[GGA-PBEsol] As2 Ga1 In1 (Pmn2_1), using the InGaP2 cell parameters: CBM effective mass = 0.04 m_e
[GGA-PBEsol] Co5 Fe3 Pt8 (Amm2): formation energy per atom = -0.12 eV atom⁻¹